Calculated properties

an adsorbed Mg monomer at a type-B step (triangular microfacet) on Hf(0001) was studied in transition-state theory on PBEsol (remark: the same calculation in r2SCAN+rVV10 missed its lab check on barriers; only a scale, as the barrier is under 3 kT), where its adatom jump rate per path on the terrace at 250 °C equals 2.3e+11 s⁻¹ and its adatom jump rate per path on the terrace at 400 °C equals 4.2e+11 s⁻¹. a single Zr adatom at a B step (with a triangular microfacet) of Pt(111) was studied in transition-state theory on RPBE with PBEsol's prefactor (remark: the same calculation in r2SCAN+rVV10 missed its lab check on barriers; the adatom is metastable, as it's lower once it enters or rearranges the surface; only a scale, as the barrier is under 3 kT), where its adatom jump rate per path on the terrace at 400 °C equals 1.6e+11 s⁻¹. a single Ni adatom at a close-packed step of Ag(100) was studied in transition-state theory on RPBE with r²SCAN+rVV10's prefactor (remark: the same calculation in r2SCAN+rVV10 missed its lab check on barriers; the adatom is metastable, as it's lower once it enters or rearranges the surface; functionals disagree on its spin), where its adatom jump rate per path on the terrace at 25 °C equals 2.0 s⁻¹, its adatom jump rate per path on the terrace at 100 °C equals 590 s⁻¹, its adatom jump rate per path on the terrace at 250 °C equals 390000 s⁻¹ and its adatom jump rate per path on the terrace at 400 °C equals 1.4e+07 s⁻¹. Within transition-state theory on r²SCAN+rVV10, a single Zn adatom at a B step (with a triangular microfacet) of Cu(111) (remark: this method missed its lab check on barriers; only a scale, as the barrier is under 3 kT) is found to have an adatom jump rate per path on the terrace at 25 °C of 2.3e+11 s⁻¹, an adatom jump rate per path on the terrace at 100 °C of 3.4e+11 s⁻¹, an adatom jump rate per path on the terrace at 250 °C of 5.3e+11 s⁻¹ and an adatom jump rate per path on the terrace at 400 °C of 6.7e+11 s⁻¹. a single Ni adatom at a close-packed step on vicinal V(110) was studied in transition-state theory on RPBE with PBEsol's prefactor (remark: the same calculation in r2SCAN+rVV10 missed its lab check on barriers; the adatom is metastable, as it's lower once it enters or rearranges the surface), where its adatom jump rate per path on the terrace at 25 °C equals 9.6e+06 s⁻¹, its adatom jump rate per path on the terrace at 100 °C equals 1.1e+08 s⁻¹, its adatom jump rate per path on the terrace at 250 °C equals 1.9e+09 s⁻¹ and its adatom jump rate per path on the terrace at 400 °C equals 9.1e+09 s⁻¹. Within transition-state theory on r²SCAN+rVV10 with PBEsol's prefactor, an adsorbed Al monomer at a type-B step (triangular microfacet) on Pd(111) (remark: this method missed its lab check on barriers; the adatom is metastable, as it's lower once it enters or rearranges the surface; the slab's magnetism may be an artefact) is found to have an adatom jump rate per path on the terrace at 25 °C of 4.6e+09 s⁻¹, an adatom jump rate per path on the terrace at 100 °C of 1.8e+10 s⁻¹, an adatom jump rate per path on the terrace at 250 °C of 8.5e+10 s⁻¹ and an adatom jump rate per path on the terrace at 400 °C of 2e+11 s⁻¹. a single Hf adatom at a close-packed step of Ir(100) was studied in transition-state theory on RPBE with r²SCAN+rVV10's prefactor (remark: the same calculation in r2SCAN+rVV10 missed its lab check on barriers), where its adatom jump rate per path on the terrace at 25 °C equals 1.4e-07 s⁻¹, its adatom jump rate per path on the terrace at 100 °C equals 0.00099 s⁻¹, its adatom jump rate per path on the terrace at 250 °C equals 24 s⁻¹ and its adatom jump rate per path on the terrace at 400 °C equals 6700 s⁻¹. an adsorbed Au monomer at a type-B step (triangular microfacet) on Os(0001) was studied in transition-state theory on RPBE with r²SCAN+rVV10's prefactor (remark: the same calculation in r2SCAN+rVV10 missed its lab check on barriers), where its adatom jump rate per path on the terrace at 25 °C equals 1.2e+10 s⁻¹ and its adatom jump rate per path on the terrace at 100 °C equals 3e+10 s⁻¹. Within transition-state theory on RPBE with r²SCAN+rVV10's prefactor, an adsorbed Ir monomer at a type-B step (triangular microfacet) on Re(0001) (remark: the same calculation in r2SCAN+rVV10 missed its lab check on barriers) is found to have an adatom jump rate per path on the terrace at 25 °C of 220 s⁻¹, an adatom jump rate per path on the terrace at 100 °C of 23000 s⁻¹, an adatom jump rate per path on the terrace at 250 °C of 4.8e+06 s⁻¹ and an adatom jump rate per path on the terrace at 400 °C of 9.2e+07 s⁻¹. a single Ru adatom at an A step (with a square microfacet), with Co in every third site of its edge, of Ru(0001) was studied in transition-state theory on RPBE with PBEsol's prefactor (remark: the same calculation in r2SCAN+rVV10 missed its lab check on barriers; functionals disagree on its spin; the added element's arrangement is assumed), where its adatom jump rate per path on the terrace at 25 °C equals 21 s⁻¹, its adatom jump rate per path on the terrace at 100 °C equals 3800 s⁻¹, its adatom jump rate per path on the terrace at 250 °C equals 1.4e+06 s⁻¹ and its adatom jump rate per path on the terrace at 400 °C equals 3.8e+07 s⁻¹. Within transition-state theory on PBEsol, an adsorbed Zr monomer at a type-B step (triangular microfacet) on Au(111) (remark: the same calculation in r2SCAN+rVV10 missed its lab check on barriers; the prefactor is assumed, and may be tenfold off) is found to have an adatom jump rate per path on the terrace at 25 °C of 8.6e+10 s⁻¹ and an adatom jump rate per path on the terrace at 100 °C of 2.5e+11 s⁻¹. Within transition-state theory on PBEsol with r²SCAN+rVV10's prefactor, a single Al adatom at an A step (with a square microfacet), with Sb in every second site of its edge, of Al(111) (remark: the same calculation in r2SCAN+rVV10 missed its lab check on barriers; the adatom is metastable, as it's lower once it enters or rearranges the surface; the added element's arrangement is assumed; only a scale, as the barrier is under 3 kT) is found to have an adatom jump rate per path on the terrace at 25 °C of 4.5e+11 s⁻¹, an adatom jump rate per path on the terrace at 100 °C of 6.8e+11 s⁻¹, an adatom jump rate per path on the terrace at 250 °C of 1.1e+12 s⁻¹ and an adatom jump rate per path on the terrace at 400 °C of 1.4e+12 s⁻¹.